With HSEsol, we obtain for NaLiInGaS4 (I-4) a cell volume per atom of 22.9 Å^3/atom.